## HCHO(ad) → CH2(ad) + O(ad) on Cp/Mo(110) (Cp precoverage 2.3 × 10¹⁴ cm⁻²), 1.75 nm² surface supercell
harmonic transition-state theory on rev-vdW-DF2 results
remark: this method missed its lab check on clean surfaces' barriers
decadic logarithm of the forward rate coefficient in s⁻¹ at 200 °C: 8.9
decadic logarithm of the forward rate coefficient in s⁻¹ at 300 °C: 9.7
decadic logarithm of the forward rate coefficient in s⁻¹ at 400 °C: 10.2
log10 of the reverse reaction rate per site in s⁻¹ at unit coverages and 300 °C: -5.5

## reaction Ru(EtCp)2* → Ru(cyclo[C(CHCH3)CHCHCHCH])(EtCp)* + H* on Al-terminated RuAl(100) precovered with 2.5 CH3 per nm², 1.61 nm² surface supercell
harmonic transition-state theory on rev-vdW-DF2 results
remark: this method missed its lab check on clean surfaces' barriers; may be too fast, as any rise to the separated fragments isn't counted
decadic logarithm of the forward rate coefficient in s⁻¹ at 200 °C: 0.2
decadic logarithm of the forward rate coefficient in s⁻¹ at 300 °C: 2.3
decadic logarithm of the forward rate coefficient in s⁻¹ at 400 °C: 3.8

## the reaction Mo(NH)I* → MoI* + NH* on Mo/N-terminated β-Mo2N(001)
harmonic transition-state theory on rev-vdW-DF2 results
remark: this method missed its lab check on barriers; the program warned about an electronic state; a lower path, on which other bonds change too, may exist
decadic logarithm of the forward rate coefficient in s⁻¹ at 200 °C: -0.8
decadic logarithm of the forward rate coefficient in s⁻¹ at 300 °C: 1.5
decadic logarithm of the forward rate coefficient in s⁻¹ at 400 °C: 3.1

## reaction Ru(CH2CHCHCH2)(PhEt)* + O* → Ru(PhEt)* + CH2CHCHCH2O* on Ru(0001), PhEt: ethylbenzene
harmonic transition-state theory on optB88-vdW//rev-vdW-DF2 results
remark: the same calculation in rev-vdW-DF2 missed its lab check on barriers; a bond is so stretched that an adsorbate may be little more than its pieces; the barrier may be far too high, as the path may not begin at the reactant's lowest pose; only an estimate, as no saddle converged
base-10 logarithm of the per-site forward rate constant in s⁻¹ at 200 °C and unit coverages: -9.9
base-10 logarithm of the per-site forward rate constant in s⁻¹ at 300 °C and unit coverages: -6.0
base-10 logarithm of the per-site forward rate constant in s⁻¹ at 400 °C and unit coverages: -3.3

## reaction SiH3CH3* → CH3* + SiH3* on Si-terminated CoSi2(111) precovered with 0.7 iPr-dad per nm², 1.49 nm² cell, iPr-dad: 1,4-diisopropyl-1,4-diazabutadiene
harmonic transition-state theory on rev-vdW-DF2 results
remark: this method missed its lab check on clean surfaces' barriers
decadic logarithm of the forward rate coefficient in s⁻¹ at 200 °C: -8.5
decadic logarithm of the forward rate coefficient in s⁻¹ at 300 °C: -5.0
decadic logarithm of the forward rate coefficient in s⁻¹ at 400 °C: -2.6
log10 of the reverse reaction rate per site in s⁻¹ at unit coverages and 300 °C: -10.2
decadic logarithm of the reactive sticking coefficient at 300 °C in the absence of blocking by the layer: -16.9

## the reaction CuCl* + H* → Cu* + HCl* on Al/Cu-terminated η2-CuAl(001) (axes b < c < a)
harmonic transition-state theory on RPBE//rev-vdW-DF2 results
remark: only an estimate, as no saddle converged
base-10 logarithm of the per-site forward rate constant in s⁻¹ at 200 °C and unit coverages: -5.5
base-10 logarithm of the per-site forward rate constant in s⁻¹ at 300 °C and unit coverages: -2.1
base-10 logarithm of the per-site forward rate constant in s⁻¹ at 400 °C and unit coverages: 0.4
log10 of the reverse reaction rate per site in s⁻¹ at unit coverages and 300 °C: 13.1

## Al–ligand bond cleavage on Al-terminated Ni2Al3(10-11) (Al(N(CH3)2)Cl* → AlCl* + N(CH3)2*)
harmonic transition-state theory on RPBE//rev-vdW-DF2 results
decadic logarithm of the forward rate coefficient in s⁻¹ at 200 °C: 5.2
decadic logarithm of the forward rate coefficient in s⁻¹ at 300 °C: 6.6
decadic logarithm of the forward rate coefficient in s⁻¹ at 400 °C: 7.5
log10 of the reverse reaction rate per site in s⁻¹ at unit coverages and 300 °C: 2.3

## C–O bond scission in CO* to give C* + O* on the Ir(111) surface precovered with 7.8 CO/nm², 1.03 nm² surface supercell
harmonic transition-state theory on optB88-vdW//rev-vdW-DF2 results
remark: the same calculation in rev-vdW-DF2 missed its lab check on clean surfaces' barriers; the layer rearranges into a higher form than its reference, and a lower one may exist
decadic logarithm of the forward rate coefficient in s⁻¹ at 200 °C: -23.4
decadic logarithm of the forward rate coefficient in s⁻¹ at 300 °C: -17.2
decadic logarithm of the forward rate coefficient in s⁻¹ at 400 °C: -12.8
log10 of the reverse reaction rate per site in s⁻¹ at unit coverages and 300 °C: -3.1
decadic logarithm of the reactive sticking coefficient at 300 °C in the absence of blocking by the layer: -19.8